With hybrid DFT (HSE06), we obtain for an oxygen interstitial (O_i) in zinc-blende aluminum arsenide [F-43m, cubic] (in the lowest form on its migration path) (remark: a rival form or path lies close; not checked against measurements) a diagonal component of the isotropic elastic dipole tensor, P11 = P22 = P33 (charge state -2, EF at VBM, positive for lattice expansion) of 1.3 eV. With DFT-PBEsol, we obtain for a substitutional beryllium impurity (Be_Fe) in bcc iron [Im-3m, cubic] (remark: the same calculation in RPBE missed its lab check) an elastic dipole P, with Pij = P δij (positive for expansion of the host) of -4.7 eV. With DFT-PBEsol, we obtain for Nb on Rh's site in Rh [Fm-3m] (remark: this method missed its lab check) an elastic dipole P, with Pij = P δij (positive for expansion of the host) of 6.2 eV. Calculations on a substitutional silver impurity (Ag_W) in α-tungsten with RPBE (remark: the same calculation in PBEsol missed its lab check) yield an elastic dipole P, with Pij = P δij (positive for expansion of the host) of 2.5 eV. Calculations on a substitutional magnesium impurity (Mg_Ge) in germanium-I (in its lowest form at each charge) with DD-r2SCAN yield a diagonal component of the isotropic elastic dipole tensor, P11 = P22 = P33 (charge state -2, EF at VBM, positive for lattice expansion) of 5.6 eV. Calculations on a nitrogen interstitial (N_i) in fcc nickel (in the lowest form on its migration path) with RPBE (remark: this method missed its lab check) yield an elastic dipole P, with Pij = P δij (positive for expansion of the host) of 8.9 eV. Calculations on a fluorine interstitial (F_i) in fcc silver (in the lowest form on its migration path) with RPBE (remark: a doubtful electronic state; the same calculation in PBEsol missed its lab check) yield an elastic dipole P, with Pij = P δij (positive for expansion of the host) of 9.9 eV. With DD-r2SCAN, we obtain for Ge on P's site in zinc-blende InP [F-43m] (in its lowest form at each charge) a diagonal component of the isotropic elastic dipole tensor, P11 = P22 = P33 (charge state -1, EF at VBM, positive for lattice expansion) of 2.9 eV.